Calculated properties

SiP in P-3m1 was studied in r2SCAN+rVV10 shifted to the HSE06 gap, where its calculated excess of the optical onset over the energy gap equals 1.61 eV, its lowest photon energy with direct absorption coefficient α_dir ≥ 10 μm⁻¹ equals 2.91 eV, its 589 nm absorption coefficient due to k-conserving transitions equals 0.00 per μm and its ideal PCE at 0.5 μm absorber thickness (direct transitions only) equals 2.7 %. Within r2SCAN shifted to the HSE06 gap, PtRb4O4 in C2/m is found to have a calculated excess of the optical onset over the energy gap of 0.02 eV, a lowest photon energy with direct absorption coefficient α_dir ≥ 10 μm⁻¹ of 1.80 eV, a 589 nm absorption coefficient due to k-conserving transitions of 2.4 per μm and an ideal PCE at 0.5 μm absorber thickness (direct transitions only) of 23.8 %.